With PBEsol, we obtain for SnNiLa2O6 (space group P4/mmm) (same cell size and shape as La2NiGeO6) a magnetic moment of 0.05 μB per atom.

Calculations on FeTl2MgF7 (space group Imma) with r²SCAN yield a magnetic moment of 0.46 μB per atom.

With vdW-DF-C09, we obtain for Fe3Ni2Co (space group P3m1) a magnetic moment of 1.77 μB per atom.

With PBEsol, we obtain for MnS (space group Fm-3m) (remark: not the ground state) a magnetic moment of 2.08 μB per atom.